First-principles data

compound; case; method; Bader charge of the reacting W atom at the transition state [e]; Bader charge of the reacting O atom at the transition state [e]; Bader charge of the reacting Mo atom at the transition state [e]; Bader charge of the reacting Cl atom at the transition state [e]
pristine W(110); "reaction [CHO2]* + MoCl5 → Cl* + [CHO2]MoCl4* at a full inhibitor layer of HCOOH (bound by HCOOH → CHO2* + ½ H2; 7.4 per nm²), 1.48 nm² surface unit cell"; r2SCAN+rVV10; 0.11; -1.23; 1.99; -0.53